Calculated properties

At the PBEsol level, a free-standing 2D crystal of IrO2 (parallel bilayer, O-on-O stacking) shows a computed band gap of 0.00 eV. At the PBE level, BaSrTiRuO6 (P4/mmm, No. 123) (superlattice, 2/2 stacking) shows a computed band gap of 0.00 eV. At the PBEsol level, CsSnClIBr (P4/mmm) (1 + 1 superlattice) shows a computed band gap of 0.20 eV. According to PBE, PbBrCl (P-421m) (2 + 2 superlattice) has a computed band gap of 2.84 eV.